PET-MAD-S 1.6+D3(BJ) (machine-learned potential) predicts that InSiS3 (P-31m) (remark: without LO-TO splitting) has an ω_max(Γ) of 611 1/cm. WC gives Sr2CrNbO6 (C2/m, monoclinic) (P = 4 GPa) (remark: not the ground state) a magnetic moment per atom of 0.3 μB/atom. HSE06 hybrid DFT gives TaWGeSi3 (P4mm) (+0.8% biaxial strain in the (100) plane) a density of states within about 0.2 eV of the Fermi energy of 0.188 states/eV per atom, a strain-induced change in total energy of 2.155 meV/atom and a mean in-plane normal stress in the tension-positive convention of 3.034 GPa. PET-OMat-S (machine-learned potential) predicts that In4Ga3P3As4 (R3m, rhombohedral) has an isotropic shear modulus μ (Hill approximation) of 30.68 GPa, a Hill-averaged Young's modulus of 77.85 GPa, a second-order elastic constant C11 of 100.6 GPa, a second-order elastic constant C12 of 36.25 GPa, a second-order elastic constant C13 of 29.03 GPa and a second-order elastic constant C33 of 115.3 GPa. PET-MAD-S 1.6 (machine-learned potential) predicts that Zn5S3Te2 (I-4m2, tetragonal) has a lowest zone-centre optic mode frequency (negative when imaginary) of 47.82 1/cm, a lattice thermal conductivity (κ_xx + κ_yy + κ_zz)/3 at 300 K of 9.851 W/(m K), a phonon thermal conductivity perpendicular to the c-axis at 300 K of 11.71 W/(m K) and a Tr(κ_L)/3 at 300 K with zero isotopic mass variance of 10.22 W/(m K). HSE06 hybrid DFT gives Mg3TiRh4 (R-3m, rhombohedral) (remark: doubtful: it includes the strain energy of another functional's geometry) a formation energy from the elements of -0.8 eV per atom. DFT (PBEsol) gives Zr2AgAl3 (R-3m, rhombohedral) a density of states within about 0.2 eV of the Fermi energy of 0.851 states/eV per atom, an isotropic shear modulus μ (Hill approximation) of 81.36 GPa, a Hill-averaged Young's modulus of 200.2 GPa, a second-order elastic constant C11 of 234.6 GPa, a second-order elastic constant C12 of 60.37 GPa and a second-order elastic constant C13 of 71.34 GPa. PBEsol+SOC gives Cu2NiPt (P4/mmm, tetragonal) (with the lattice vectors of Cu2NiCo) a maximum local spin moment of 0.000 Bohr magnetons. DFT (PBEsol) predicts that Ba2AuIn3 (Cm, monoclinic) ((001) plane strained biaxially by +3%, remaining dimensions unchanged) has a density of states within about 0.2 eV of the Fermi energy of 0.728 states/eV per atom, a strain-induced change in total energy of 14.46 meV/atom and a mean in-plane normal stress in the tension-positive convention of 2.445 GPa. TPSSh gives LiZrRhSn (F-43m, cubic) (under biaxial strain of -0.75% in the (001) plane) a theoretical minimum direct band gap of 2.287 eV. TASK predicts that YGaF6 (Fm-3m) (remark: doubtful) has a m_e* of 0.73 m0. optB88-vdW gives TeBr3 (Cm, monoclinic) (P = 1 GPa) (remark: without LO-TO splitting) an ω_max(Γ) of 211 1/cm. DFT (PBEsol) predicts that ZnGaNO (Pmc21, orthorhombic) (remark: without LO-TO splitting) has an ω_max(Γ) of 672 1/cm. DFT (PBEsol) gives Sc2CF2 (P-3m1) (remark: without LO-TO splitting) an ω_max(Γ) of 666 1/cm. DFT (PBEsol) gives CuAl4 (I4/mmm, tetragonal) a density of states within about 0.2 eV of the Fermi energy of 0.350 states/eV per atom. PET-MAD-S 1.6 (machine-learned potential) predicts that CaGaIn5 (P4/mmm) has a formation energy from the elements of -0.2 eV per atom.